First-principles data

r2SCAN+rVV10 shifted to the HSE06 gap predicts that triclinic Yb(H2SO4)2(HSO4)2 (P-1) has a direct optical absorption onset E_onset at 1 μm⁻¹ of 4.69 eV, a calculated excess of the optical onset over the energy gap of 1.69 eV, a direct optical absorption onset E_onset at 10 μm⁻¹ of 5.02 eV, a linear absorption coefficient (direct transitions, 589 nm) of 0.00 per μm and a theoretical maximum power conversion efficiency of a 0.5 μm thick solar cell from direct absorption of 0.7 %.
DFT (r2SCAN) gives monoclinic Ba6Au3In (P21/m) a principal EFG component Vzz at the In site of 11.5 ×10²¹ V/m², an In-site field-gradient asymmetry parameter of 0.60, an In quadrupolar coupling magnitude of 215 MHz and a highest-frequency In NQR line of 34.8 MHz.